olivine-type Al₂MgS₄, Be(Al), 4c site (0.41, 0.25, 0.91), most favorable growth conditions for this defect / r2SCAN with HSE06 band edges / formation energy ΔEf with the Fermi level at the center of the bandgap 0.23 eV
orthorhombic In₂Ca₃As₄ [Pnnm], In(As), Wyckoff site 4g, x = 0.23, y = 0.83, z = 0 / r2SCAN+rVV10 with HSE06 band edges / number of unpaired electrons per defect of charge 0 0.00 / number of unpaired electrons per defect of charge -1 1
monoclinic Al₂Eu₃As₄(110) surface [C2/c], outermost layer Eu, subsurface As / r2SCAN+rVV10 / surface energy γ 0.97 J m-2
Cu2InGaSe4 [I-42m], (001) surface, ending in half a plane of Cu over 2 Se / r2SCAN / isotropic surface stress f (tensile positive) 0.1 N/m
Aurivillius-phase Ta₂Bi₂BaO₉(001) surface [I4/mmm], outermost layer BaO, subsurface 2 O, from the bulk band edges / HSE06 / electron affinity 0.41 eV
body-centered cubic Ag₃PO₄, V(Ag)⁰, Ag-rich / r2SCAN / defect formation energy 0.60 eV
Ag5(PO4)Se [P4/nmm], Se vacancy, in the growth that favours it most / r2SCAN with HSE06 band edges (remark: further charges may be stable) / formation energy ΔEf with the Fermi level at the center of the bandgap 0.90 eV
orthorhombic MgCu₂SiS₄ [Pmn2₁], Cu(Mg), optimal growth conditions for forming the defect / r2SCAN with HSE06 band edges / formation energy ΔEf with the Fermi level at the center of the bandgap -0.39 eV
SrCaVF6 [P-31c], (10-10) surface, ending in Ca (out of CaVF2) over 2 F, VF2 (out of CaVF2) and 2 F, from the bulk band edges / HSE06 / electron affinity -0.17 eV
orthorhombic CrScZnS₄(110) surface [Imma], outermost layer a half-occupied layer of Zn, subsurface S, from the bulk band edges / r2SCAN / IP 5.99 eV
ferroelectric orthorhombic HfO₂, Al(Hf)–Ta(Hf) pair / PBE0 / complex binding energy (Al(Hf)⁰ + Ta(Hf)⁺ -> (Al(Hf)–Ta(Hf))⁺, energy released on pairing) 0.26 eV / complex binding energy (Al(Hf)⁻ + Ta(Hf)⁺ -> (Al(Hf)–Ta(Hf))⁰, energy released on pairing) 0.41 eV / complex binding energy (Al(Hf)⁻ + Ta(Hf)⁰ -> (Al(Hf)–Ta(Hf))⁻, energy released on pairing) 0.08 eV / complex binding energy (Al(Hf)⁻ + Ta(Hf)⁻ -> (Al(Hf)–Ta(Hf))²⁻, energy released on pairing) -0.09 eV
alpha-NaFeO2-type BiKSe₂(101̄1) surface, outermost layer a half-occupied layer of K, subsurface Se, from the bulk band edges / HSE06 / electron affinity 2.91 eV
monoclinic MgCu₂SiSe₂S₂(301̄) surface [C2], outermost layer CuSeS, subsurface MgSi, from the bulk band edges / HSE06 / IP 6.13 eV
zircon-type HfSiO₄, F(O)–V(Hf) pair / HSE06 (remark: the host may rearrange around F_O–v_Hf(+2); a lower state of F_O–v_Hf(+2) may be missing) / net spin moment at charge +2 1 Bohr magnetons
zinc blende SiGe [F4̄3m], As(Si)–P(Ge) pair, alloy with ordered site occupancy / HSE06 (remark: As_Si–P_Ge(+2) can rearrange into a lower defect; As_Si–P_Ge can rearrange into a lower defect) / complex binding energy (p-type limit, EF = Ev, energy released on pairing) -0.72 eV
Ba3InSe4Br [I4/mcm], V on In's site, in the growth that favours it most / r2SCAN+rVV10 with HSE06 band edges / defect formation energy of the -4 charge state for EF at the valence band edge 12.55 eV
DyCoC [P42/mmc], (001) surface, ending in CoC over Dy / r2SCAN / WF 5.25 eV
monoclinic ZrHfO₄ [Pc], La(Zr)–Y(Zr) pair, alloy with ordered site occupancy / HSE06 / metastable (−/0) acceptor level above the valence band 1.20 eV / metastable (−/0) acceptor level below the conduction band 4.38 eV / metastable (2−/−) double acceptor level above the valence band 0.93 eV / metastable (2−/−) double acceptor level below the conduction band 4.65 eV
orthorhombic Ca₃AsN [Pnma], Nᵢ / HSE06 (remark: further charges may be stable) / (−/+) transition level above the valence band 0.41 eV / (−/+) transition level below the conduction band 1.29 eV
hexagonal InCuLa(112̄1) surface [P6̄2m], outermost layer 2 Cu, subsurface 2 La / r2SCAN / WF 3.07 eV
cubic Laves phase Rh₂Pu(110) surface, outermost layer a half-occupied layer of Rh, subsurface PuRh, Rh, PuRh, Rh, PuRh, Rh and PuRh / r2SCAN / WF 3.76 eV
monoclinic Y₂C₃N₆ [C2/m], Zr(Y), equilibrated with the crystal's decomposition phases / r2SCAN with HSE06 band edges (remark: further charges may be stable) / formation energy ΔEf with the Fermi level at the center of the bandgap 1.46 eV
cubic Dy₂O₃, Ruᵢ / HSE06 (remark: further charges may be stable) / 300 K emission peak width (FWHM) for capture of a VBM hole by the +1 charge state 0.76 eV
monoclinic Rh₃Te₄(001) surface [C2/m], outermost layer Te, subsurface Rh / r2SCAN / WF 5.14 eV